DFT results

[r2SCAN] (110) K2AlF5 surface (space group P4/mmm), outermost layer a half-occupied layer of K, subsurface F, from the bulk band edges: ionization potential = 5.95 eV
[HSE06] CaCN2 (space group Pnma), (010) surface, ending in CaCN2 over CaCN2, from the bulk band edges: ionization potential = 5.50 eV
[HSE06] (001) CaVO3 surface (space group P-1), outermost layer Ca, subsurface 3 O, from the bulk band edges: ionization potential = 4.01 eV
[r2SCAN] (0001) SrAgAs surface (space group P63/mmc), outermost layer a half-occupied layer of Sr, subsurface AgAs, from the bulk band edges (remark: The ionisation energy lies outside the usual range, so it may be wrong): ionization potential = 1.28 eV
[r2SCAN] (110) ordered CuTe0.5S1.5 surface (space group Cc), outermost layer Te, subsurface S and Cu, from the bulk band edges: ionization potential = 5.17 eV
[HSE06] (0001) NaBaPdH3 surface (space group P63/mmc), outermost layer a half-occupied layer of Na, subsurface BaPdH3, from the bulk band edges: ionization potential = 2.97 eV
[HSE06] CdZn3Te4 (space group P-43m), (210) surface, ending in half a plane of CdZn over Te, from the bulk band edges: ionization potential = 5.66 eV
[r2SCAN] BaNb2O6 (space group C2221), (001) surface, ending in Ba2O2 over 3 O, from the bulk band edges: ionization potential = 5.11 eV
[r2SCAN+rVV10] (001) ordered MgTe0.2Se0.8 surface (space group I-4m2), outermost layer a half-occupied layer of Mg, subsurface Te, from the bulk band edges: ionization potential = 5.17 eV
[r2SCAN] (20-1) Sr2Cu(AsO4)2 surface (space group C2/m), outermost layer Sr, subsurface O, from the bulk band edges: ionization potential = 5.14 eV
[HSE06] (102) CaZnSbF surface (space group P4/nmm), outermost layer ZnF, subsurface Sb, from the bulk band edges: ionization potential = 3.88 eV
[r2SCAN] (100) Sr2HfGeO6 surface (space group P4/mmm), outermost layer HfGeO4, subsurface Sr2O2, from the bulk band edges: ionization potential = 6.41 eV
[HSE06] (10-13) InSiTe3 surface (space group P-31m), outermost layer Te, subsurface Te, SiTe, In, Te and Te, from the bulk band edges: ionization potential = 5.55 eV
[r2SCAN+U] (011) SrFeP2O7 surface (space group P21/c), outermost layer Sr, subsurface a half-occupied layer of O, Fe and O, from the bulk band edges: ionization potential = 4.38 eV
[HSE06] (010) Ag2RhF5 surface (space group Cmcm), outermost layer 2 F, subsurface 2 Ag, from the bulk band edges: ionization potential = 8.17 eV
[HSE06] In2TiO5 (space group Pnma), (100) surface, ending in O over In, O, O and InTi, from the bulk band edges: ionization potential = 7.99 eV